{"compound": "cubic WO3", "system": "+1% biaxial strain in (001), no Poisson relaxation", "method": "PBEsol", "remark": "without LO-TO splitting", "maximum zone-center phonon frequency (no LO-TO splitting) [cm-1]": 556}